First-principles data

| Formula | Space group | Case | Theory | Result |
|---|---|---|---|---|
| GePd3Pt3Sb2 | P-62m | - | DFT-LDA | net magnetic moment 0.00 μB per atom |
| Ni2Sb | P4/nmm | - | r2SCAN meta-GGA | density 9.22 g/cm³; energy above competing phases 49 meV/atom; states at Fermi level 0.78 per eV per atom |
| B4Tl2Zr3 | P-6m2 | (0001) face | r2SCAN meta-GGA | work function 4.26 eV |
| NiTe4Zr2 | P-3m1 | - | r2SCAN meta-GGA | net magnetic moment 0.00 μB per atom |